Computed values

[the mean of r2SCAN and BEEF-vdW] oxygen on a monolayer of Cu on Ru on Rh(111): adsorption energy of oxygen at a coverage of 1/4 ML = -2.01 eV, differential O adsorption energy from 1/4 to 1/2 ML = -0.79 eV, energy change ΔE for reversing the order of the top two layers beneath an oxygen adlayer = -0.074 eV atom⁻¹
[r2SCAN (VASP, relaxed)] Ga for Si in plane 3 (site 1, with 2 Ge and 2 Si as neighbours) at a contact of amorphous Ti0.50(Si,Ge)0.50 on Si0.5Ge0.5, sample 3: dopant segregation energy referenced to the bulk = -0.37 eV, change in electron Schottky barrier height = 0.260 eV, dopant-induced volume change = -4.83 Å^3
[r2SCAN (our DFT code, on VASP's structure, k points: 4)] Se in a void of the film (site 1, with 1 Ti, 4 Ge and 4 Si as neighbours) at a contact of amorphous Ti0.50(Si,Ge)0.50 on Si0.5Ge0.5, sample 3: dopant segregation energy referenced to the bulk = -1.60 eV, change in electron Schottky barrier height = 0.092 eV
[the mean of r2SCAN and BEEF-vdW] oxygen chemisorbed on a one-atom-thick copper overlayer on the (111) face of iridium at -2 percent strain: adsorption energy of oxygen at a coverage of 1/4 ML = -1.86 eV, differential O adsorption energy from 1/4 to 1/2 ML = -0.68 eV, incremental adsorption energy of O from 1/2 to 1 ML coverage = 0.65 eV, Φ(1/4 ML) − Φ(clean) = 0.87 eV, wavenumber of the perpendicular mode of adsorbed O at 1/4 ML = 450 cm^-1, energy change ΔE for reversing the order of the top two layers beneath an oxygen adlayer = 0.12 eV atom⁻¹
[CCSD(T) at the basis limit] reaction HF + F3Si–OSi(OH)3 → products: energy of reaction = -0.055 eV
[the mean of r2SCAN and BEEF-vdW] oxygen chemisorbed on a one-atom-thick molybdenum overlayer on the (0001) face of ruthenium at +1.5 percent strain: adsorption energy of oxygen at a coverage of 1/4 ML = -4.39 eV, energy change ΔE for reversing the order of the top two layers beneath an oxygen adlayer = 0.46 eV atom⁻¹
[r2SCAN (VASP, free layers: 2, k points: 12, layers: 4)] oxygen on Ru(0001) at -2% strain: adsorption energy of oxygen at a coverage of 1/4 ML = -2.89 eV, Φ(1/4 ML) − Φ(clean) = 0.18 eV
[r2SCAN meta-GGA] Σ7(123) grain boundary in Rh with H at interstitial site 1, S at interstitial site 3, substitutional H at the loose site and substitutional P at the tight site: segregation energy per defect = -0.93 eV, grain-boundary energy γ_GB = -0.83 J/m2, excess volume ΔV/A = 1.41 Å, specific resistance = 0.81 fΩ m²
[HSE06 (VASP, unrelaxed, k points: 2)] As substituting for Ge in an amorphous Ti0.50(Si,Ge)0.50 contact film on Si0.5Ge0.5 (sample 6, site 6, 5 Ti and 2 Si neighbors): dopant segregation energy referenced to the bulk = -1.15 eV, change in electron Schottky barrier height = -0.06 eV
[r2SCAN meta-GGA] P-on-Ge defect in atomic layer 2 (site 1, next to 2 Ge and 2 Si atoms) of the Si0.5Ge0.5/amorphous Ti0.50(Si,Ge)0.50 junction, sample 2: dopant-induced volume change = -1.24 Å^3, residual energy E_res after removing the dopant = 0.00013 eV, residual volume change after dopant removal (absolute value) = 0.038 Å^3
[r2SCAN (our DFT code, on VASP's structure, spin orbit: False)] sample 3 of the contact of amorphous Ni0.50Si0.50 on silicon with Si replaced by Sb at plane 1, site 1 (4 Si neighbours): dopant segregation energy referenced to the bulk = -1.14 eV, change in electron Schottky barrier height = -0.306 eV
[r2SCAN (our DFT code, unrelaxed)] B dopant occupying Si site 2 in plane 1 of an amorphous Zr0.50Si0.50 contact to Si (4 Zr and 3 Si nearest neighbors, sample 4): dopant segregation energy referenced to the bulk = -1.11 eV, change in electron Schottky barrier height = 0.033 eV